Calculated properties

## Ac2 S1 Se1 Te1 [P3m1]
MACE-MPA-0+D3(BJ) (machine-learned potential) results
mixing enthalpy with respect to P-3m1 Ac₂S₂Te and P-3m1 Ac₂Se₂Te: 13.37 meV/atom